At the r2SCAN+rVV10 level, antiperovskite Sr3SbN shows a shear modulus G of 43 GPa and an E-modulus of 101 GPa. According to r2SCAN, Mn2Al in I4/mmm, No. 139 has a shear modulus G of 76 GPa and an E-modulus of 177 GPa. At the r2SCAN level, Cu2CoO4 in Fd-3m shows a shear modulus G of 65 GPa and an E-modulus of 176 GPa. At the r2SCAN level, Cs2PdH6 in Fm-3m, No. 225 shows a shear modulus G of 5 GPa and an E-modulus of 14 GPa. At the r2SCAN level, Sr7Hf(BO3)6 in R-3, No. 148 shows a shear modulus G of 39 GPa and an E-modulus of 90 GPa. At the PBEsol level, Pt5Al3 in Pbam, No. 55 shows a shear modulus G of 73 GPa and an E-modulus of 196.4 GPa. According to r2SCAN, CaAg4Ga2 in I4/mmm, No. 139 has a shear modulus G of 20 GPa and an E-modulus of 56 GPa. At the r2SCAN level, Ba3Ir2O7 in I4/mmm, No. 139 shows a shear modulus G of 61 GPa and an E-modulus of 161 GPa. According to r2SCAN+rVV10, LiAlSnS4 in I-4 has a shear modulus G of 18 GPa and an E-modulus of 45 GPa. According to r2SCAN, Zr3Te2 in I4/mmm, No. 139 has a shear modulus G of 29 GPa and an E-modulus of 70 GPa. According to r2SCAN, SmCu4Hg in F-43m, No. 216 has a shear modulus G of 47 GPa and an E-modulus of 124 GPa. At the r2SCAN level, ScMnPt6 in P4/mmm shows a shear modulus G of 93 GPa and an E-modulus of 246 GPa.